Task: estimate the r²SCAN result for VNiRh2 in P4/mmm, no. 123.
Answer: magnetisation μ0M 0.16 T and spin polarization P at the Fermi energy -52 %

Q: What does r2SCAN+U give for Ca2MgPuO6 in P21/c?
A: The magnetisation μ0M is 0.18 T.

Q: What does r2SCAN+U give for Sc6NpO12 in R-3, no. 148?
A: The magnetisation μ0M is 0.052 T.

Q: What does r²SCAN give for Ce4AsS3 in I4/mmm?
A: The magnetisation μ0M is 0.007 T and the spin polarization P at the Fermi energy is 1 %.

Q: What does r2SCAN+rVV10 give for RbUSe2 in P6_3/mmc, no. 194?
A: The magnetisation μ0M is 0.28 T and the spin polarization P at the Fermi energy is 100 %.

Task: estimate the r2SCAN+rVV10 result for Ag3Bi3MnSe8 in R-3m, no. 166.
Answer: magnetisation μ0M 0.10 T and spin polarization P at the Fermi energy 54 %

Q: What does r²SCAN give for CrMnCoSi in F-43m, no. 216?
A: The magnetisation μ0M is 0.50 T and the spin polarization P at the Fermi energy is 100 %.

Q: What does r²SCAN give for ScMg5 in P4/mmm, no. 123?
A: The magnetisation μ0M is 0.062 T and the spin polarization P at the Fermi energy is 11 %.